Crystal  Case  Method  Remark  Result
CHCCHCHC(ads) → CHCHC(ads) + CHC(ads) on ε-TaN(10-11) (N termination)  -  harmonic transition-state theory on RPBE//rev-vdW-DF2  the barrier may be far too high, as the path may not begin at the reactant's lowest pose  log10 of the forward rate coefficient in s⁻¹ at 200 °C -2.0; log10 of the forward rate coefficient in s⁻¹ at 300 °C 0.6; log10 of the forward rate coefficient in s⁻¹ at 400 °C 2.4; log10 of the reverse reaction rate per site in s⁻¹ at unit coverages and 300 °C 0.4
InGaZnO$_{4}$ with an amorphous structure  O atom (bonded to 1 In and 3 Zn; 3.33 Å from the defect) at an O vacancy (charge 0; the missing O was bonded to 1 In and 3 Zn; nearest metals Zn at 1.6 Å, In at 1.7 Å, Zn at 1.8 Å, Zn at 2.8 Å and Zn at 3.3 Å)  HSE06 on r²SCAN geometries  such values missed their lab check; a learned potential made the glass; includes a lasting rearrangement of the glass; the sign means little, as η is near 1  electric quadrupole coupling constant C_Q of the O-17 nucleus -2.54 MHz
β-Si$_{3}$N$_{4}$  C$_{Si}$–Ti$_{Si}$ complex, charge -2, C1 symmetry, local vibrational mode: the highest of 2 found about its light atoms, mainly a stretch of N-C  PBEsol at r²SCAN's lattice  the ground state's spin is unsure; the defect has a further local mode, which wasn't calculated; further local modes may be missing  harmonic vibrational wavenumber 1208 1/cm
gas-phase dissociative electron attachment e⁻ + Mg(iPr)Cl → MgCl + iPr⁻  -  ωB97M-V//ωB97X-D3(BJ)  not checked against measurements  minimum energy thermochemically required for the reaction at 0 K 2.53 eV
cyclo[BBB]* ring opening to BBB* over Ir(211)  -  harmonic transition-state theory on r²SCAN+rVV10//rev-vdW-DF2  the same calculation in rev-vdW-DF2 missed its lab check on barriers; no saddle, as the path falls straight to the products  log10 of the forward rate coefficient in s⁻¹ at 200 °C 13.0; log10 of the forward rate coefficient in s⁻¹ at 300 °C 13.1; log10 of the forward rate coefficient in s⁻¹ at 400 °C 13.1; log10 of the reverse rate constant in s⁻¹ at 300 °C 6.4
the reaction CH3N(CH2)CH3* → CH3N(CH)CH3* + H* on Rh(111)  -  rev-vdW-DF2  this method missed its lab check  forward activation barrier from the adsorbed reactant 0.40 eV
(001)-(2×1) surface of Si with a Ge surface layer one atom thick, clean away from the reaction site  reaction GeH2* → GeH* + H* (decomposition of an adsorbed fragment; the group's H moves to a surface Ge atom that is two bonds from its site) bridging the two atoms of one dimer (Ge and Ge), 2.36 nm² surface cell  rev-vdW-DF2//r²SCAN+rVV10  r2SCAN+rVV10 missed its lab check on barriers; a lower path may exist; a state with two lone dangling bonds may have a lower, spin-polarized form  reaction barrier 0.84 eV; activation energy of the reverse reaction 0.89 eV
Q³ α-cristobalite SiO$_{2}$(101) surface (4.9 SiOH nm⁻²)  band of the wag of CH2 bonded to two C (one mode per cell) at the reacting site after the step O-H* + Si(nPr)(OMe)3 → O-Si(nPr)(OMe)2* + MeOH, cell area 1.6 nm²  PBEsol  such values missed their lab check in r2SCAN+rVV10; the product may have lower forms  ω$_{harm}$ 1306 1/cm
bare β-Ga2O3(010)  O atom (in C5HF6O2; bonded to C, and to Ga of the surface) of reacted hexafluoroacetylacetone (enol) (split into C5HF6O2 (on Ga and O) and H (on O)), coverage 0.73 per nm²  r²SCAN+rVV10  the surface is metastable, as it has a lower form; other products may be lower  interatomic distance between bonded O and C atoms 1.35 Å; length of the O-Ga bond to the substrate 1.83 Å; height z (z = 0 at the top heavy atom of the adsorbate-free surface) 1.3 Å
Ti at the Σ19 (116)[1-10] symmetric tilt grain boundary in bcc Mo  one solute atom per 0.61 nm²  RPBE  only its sign in r2SCAN was checked against measurements  solute-induced change in the work of separation per solute atom in the Rice-Wang model, solute staying where cleavage leaves it (negative = embrittling) 0.15 eV
aqueous cleavage of the Si-O bond of Si(OH)2-O in the ring Si(OH)2O(SiH2O)4 (a cluster model of SiO2) by water (helped by H3PO4)  3 extra explicit H2O, [etchant] = 1 M, associative pathway  PBE0-D3(BJ)/SMD//B3LYP-D4  this method missed its lab check; in ωB97M-V/SMD it lies below a neighboring minimum, so is no barrier from that side  free energy of the hydrogen-transfer transition state TS2 with respect to the isolated reactants at 25 °C 82.4 kJ/mol
wurtzite GaN  Ge$_{N}$, net magnetization 3 μB (q = +2), 2 μB (q = +1), metastable geometry for q = +1  r²SCAN  such energies were too low in their lab check  vertical photoluminescence energy for electron capture at charge +2 1.54 eV; E$_{opt}$ (vertical), hole photoionization to the valence band from charge +2 0.83 eV
SiCl4 adsorbed on TiN(111), with a full layer of NH in the places of the next N  coverage 1.08 per nm², intact  r²SCAN+rVV10  not checked against measurements; an idealized termination  E$_{slab}$+ads − E$_{slab}$ − E$_{ads}$,free -0.40 eV
gas-phase reaction HfCpCl3 + Si(OH)3(Si(OH)3) → Hf(Si(OH)3)CpCl2 + SiCl(OH)3  second reactant: a molecular model of an oxygen vacancy, which is an Si-Si bond; surface modeled: silica  transition-state theory with Eckart tunneling on ωB97M-V//ωB97X-D3(BJ)  not checked against measurements; another of the model's groups binds in the highest saddle, which may lie too low; a far lower saddle may exist  log₁₀ reaction probability per collision (100 °C, high-pressure limit) -13.9; log₁₀ reaction probability per collision (200 °C, high-pressure limit) -13.0; log₁₀ reaction probability per collision (300 °C, high-pressure limit) -12.4; log₁₀ reaction probability per collision (400 °C, high-pressure limit) -11.9
AlI$_{3}$-loss channel giving AlI$_{3}$⁻ in gas-phase DEA to (AlI$_{3}$)2  -  B2GP-PLYP-D3(BJ)//ωB97X-D3(BJ)  not checked against measurements  minimum energy thermochemically required for the reaction at 0 K -0.47 eV
Si(111) with one H on each top Si atom  etch step (*Si)GeCl3 + H(g) → *Si• + GeHCl3(g) (H• breaking the last Ge-Si back bond, from the Ge side), 1.15 nm² surface cell  rev-vdW-DF2//r²SCAN+rVV10  r2SCAN+rVV10 missed its lab check on barriers; its electronic state is in doubt; semilocal DFT tends to lower or remove radicals' barriers; the saddle covers only a later part of the step; the saddle covers only part of the step  reverse barrier from the adsorbed products 0.44 eV